First-principles data

1. Ti at the Σ3 (111)[1-10] symmetric tilt grain boundary in bcc Mo, solute in place of Mo, solute density per area 2.91 nm⁻²: PBEsol + Landauer transport (remark: the same calculation in r2SCAN missed its lab check on pure metals' clean boundaries; the solute hardly binds there; the solute's site lies off the boundary plane; may not be converged) increase in resistance-area product over the clean boundary 0.006 fΩ m², resistance–area product (RA) 0.779 fΩ m², mean electron reflection probability 49.4 %, Landauer conductance divided by cross-sectional area 0.6341 ×10¹⁵ S/m²
2. S at the symmetric tilt GB in hcp Ru with boundary plane (10-11) and tilt axis [1-210], solute in place of Ru, solute density per area 7.6 nm⁻²: LAK + Landauer transport (remark: the same calculation in r2SCAN missed its lab check on pure metals' clean boundaries; the solute changed the boundary's structure; may not be converged) increase in resistance-area product over the clean boundary 0.503 fΩ m², resistance–area product (RA) 0.791 fΩ m², mean electron reflection probability 56.3 %, Landauer conductance divided by cross-sectional area 0.7114 ×10¹⁵ S/m²
3. O-doped Σ13 (510)[001] symmetric tilt GB in fcc Cu, interstitial segregant, 3.07 atoms/nm² of boundary: LAK + Landauer transport (remark: the same calculation in r2SCAN missed its lab check on pure metals' clean boundaries; may not be converged) increase in resistance-area product over the clean boundary 0.412 fΩ m², resistance–area product (RA) 0.527 fΩ m², mean electron reflection probability 37.3 %, Landauer conductance divided by cross-sectional area 0.7067 ×10¹⁵ S/m²
4. interstitial B at the Σ5(210)[001] STGB in CsCl-type NiAl, 1.36 at/nm² of solute: r2SCAN + Landauer transport (remark: this method missed its lab check on pure metals' clean boundaries; may not be converged) increase in resistance-area product over the clean boundary 0.001 fΩ m², resistance–area product (RA) 0.818 fΩ m², mean electron reflection probability 45.4 %, Landauer conductance divided by cross-sectional area 0.5551 ×10¹⁵ S/m²
5. P substituting for Co at the Σ5 (310)[001] symmetric tilt grain boundary in fluorite CoSi2, 1.12 at/nm² of solute: r2SCAN + Landauer transport (remark: this method missed its lab check on pure metals' clean boundaries; a lower structure may exist; may not be converged) increase in resistance-area product over the clean boundary 0.33 fΩ m², resistance–area product (RA) 2.68 fΩ m², mean electron reflection probability 68.1 %, Landauer conductance divided by cross-sectional area 0.2539 ×10¹⁵ S/m²
6. P substituting for Ru at the Σ5 (310)[001] symmetric tilt grain boundary in CsCl-type RuAl, 3.55 solute atoms per nm²: r2SCAN + Landauer transport (remark: this method missed its lab check on pure metals' clean boundaries; the solute changed the boundary's structure; may not be converged) increase in resistance-area product over the clean boundary -0.12 fΩ m², resistance–area product (RA) 2.27 fΩ m², mean electron reflection probability 74.8 %, Landauer conductance divided by cross-sectional area 0.3296 ×10¹⁵ S/m²
7. fcc Rh Σ7(321)[-111] symmetric tilt GB with B solute, interstitial segregant, 1.23 atoms/nm² of boundary: LAK + Landauer transport (remark: the same calculation in r2SCAN missed its lab check on pure metals' clean boundaries; may not be converged) increase in resistance-area product over the clean boundary -0.007 fΩ m², resistance–area product (RA) 0.488 fΩ m², mean electron reflection probability 53.2 %, Landauer conductance divided by cross-sectional area 1.090 ×10¹⁵ S/m²
8. L12 Al$_{3}$Sc Σ5 (310)[001] symmetric tilt boundary with P replacing Sc, 1.89 at/nm² of solute: r2SCAN + Landauer transport (remark: this method missed its lab check on pure metals' clean boundaries; may not be converged) increase in resistance-area product over the clean boundary 0.44 fΩ m², resistance–area product (RA) 2.23 fΩ m², mean electron reflection probability 56.4 %, Landauer conductance divided by cross-sectional area 0.2523 ×10¹⁵ S/m²
9. P substituting for Ti at the (131) twin boundary in C54 TiSi$_{2}$, 1.37 solutes/nm², a < b < c setting: LAK + Landauer transport (remark: the same calculation in r2SCAN missed its lab check on pure metals' clean boundaries; may not be converged) increase in resistance-area product over the clean boundary -0.21 fΩ m², resistance–area product (RA) 1.70 fΩ m², mean electron reflection probability 51.6 %, Landauer conductance divided by cross-sectional area 0.3040 ×10¹⁵ S/m²
10. O at the Σ5 (210)[001] symmetric tilt grain boundary in fcc Ir, interstitial, 6.05 solute atoms per nm²: PBEsol + spin-orbit coupling + Landauer transport (remark: the same calculation in r2SCAN missed its lab check on pure metals' clean boundaries; the solute changed the boundary's structure) increase in resistance-area product over the clean boundary 0.202 fΩ m², resistance–area product (RA) 0.701 fΩ m², mean electron reflection probability 57.8 %, Landauer conductance divided by cross-sectional area 0.8251 ×10¹⁵ S/m²